Fe6Pt5Ni (Immm, #71) by GGA-PBEsol => density of states within about 0.4 eV of the Fermi level 0.784 states/eV per atom, spin polarisation near the Fermi level -27.40 %, shear modulus (Hill average) 106.7 GPa, Young's modulus (Hill average) 277.2 GPa, largest spin moment on one atom 2.855 μB, Poisson's ratio (Hill average) 0.299
Cr5Ir (P4/mmm, #123), -1% biaxial strain in the (100) plane by r²SCAN (remark: doubtful) => volume 13.0 Å³ per atom
CaZnIn (C2/m, #12) by SOGGA => density of states within about 0.2 eV of the Fermi level 0.401 states/eV per atom
CsMoSO6 (P312, #149) by GGA-PBEsol (remark: doubtful) => volume 15.6 Å³ per atom
CoNiSn (F-43m, #216) by WC (remark: not the ground state) => density of states within about 0.2 eV of the Fermi level 1.875 states/eV per atom, mean Fermi velocity 1.717 10⁵ m/s, spin polarisation near the Fermi level -71.07 %, largest spin moment on one atom 1.322 μB
H4MnAs3NS6 (R3, #146), +2.25% biaxial strain in the (0001) plane, other dimensions held by BLYP => net moment 0.33 μB per atom
ordered BeGeP1.5As0.5 (C2, #5) by GGA-PBEsol => mean electron mass 0.33 electron masses
Pt6InSb (P4/mmm, #123) by r²SCAN => density of states within about 0.2 eV of the Fermi level 0.345 states/eV per atom